First-principles data

Sc-Zr-Ag compound Sc₆Zr₂Ag (space group #189), (10-10) face, 7.3 Å thick | DFT (PBEsol) | work function 3.78 eV
GeS₂O₈ (space group #12), F-on-O substitution (site 2 of 3), on 1 of 24 sublattice sites | r2SCAN+D3(BJ)-ATM | net spin moment of the cell 1 μB | largest spin moment on one atom 0.270 μB
Sb4S3Te3 (space group P2/m), sheet, 3 layers | rVV10 | ionization potential 5.16 eV
Ru-Pt-Al compound Ru₂PtAl₃ (space group #123), (101) face, 8.6 Å thick | r2SCAN meta-GGA | density of states within about 0.2 eV of the Fermi level 0.522 states/eV per atom
TiMoS2Se2 (space group Pm) | r2SCAN meta-GGA (remark: doubtful: it includes the strain energy of another functional's geometry) | formation energy -1.04 eV per atom
W3MoS3Se5 (space group P3m1), P substituting for Se (site 1 of 5), 1 in 15 | revTPSS (remark: doubtful: it includes the strain energy of another functional's geometry) | substitution energy 1.26 eV
ruthenium copper oxide (Ru₄Cu₃O₁₂) (space group #204) | DFT (PBEsol) | density of states within about 0.4 eV of the Fermi level 0.709 states/eV per atom
SeS (space group #19), Cl-on-Se substitution (site 2 of 2), on 1 of 16 sublattice sites | r2SCAN+D3(BJ) | net spin moment of the cell 1 μB | largest spin moment on one atom 0.321 μB
P (space group #164) | HSE06+D3(BJ) | calculated band gap 0.00 eV [experiment: P (A17, Cmce): band gap 0.3 eV]
Co-Au-Cu-Sn compound Co₂AuCu₃Sn₆ (space group #149), (11-20) face, 3.5 Å thick | DFT-LDA | calculated band gap 0.00 eV
V-W compound V₁₅W (space group #65), neutral missing vanadium atom (site 1 of 7), supercell of 32 atoms | r2SCAN meta-GGA | density of states within about 0.4 eV of the Fermi level 1.494 states/eV per atom
Sc-Zr-Zn compound Sc₄ZrZn (space group #123), (110) face, 4.5 Å thick | vdW-DF-C09 (remark: doubtful: it includes the strain energy of another functional's geometry) | surface energy 1.50 J/m²